Computed values

Compound & Case & Method & Remark & NQCC of ⁶¹Ni [MHz] \\
\hline
m-ZrO2 & nickel-for-zirconium substitution, charge -2, spin 1, about C1 symmetry, nucleus: Ni with 5 O at 1.98 to 2.27 Å, part of the defect and with the most spin & r²SCAN on HSE06 geometries & not checked against measurements; the sign means little, as η is near 1 & 7.15 \\
zincblende Si0.5Ge0.5 & nickel-for-silicon substitution, an ordered alloy, charge -1, spin 1/2, about Cs symmetry, nucleus: Ni with 4 Ge at 2.29 to 2.35 Å, part of the defect and with the most spin & PBEsol on HSE06 geometries & not checked against measurements; not the lowest state that a search found; not HSE06's ground state & -26.8 \\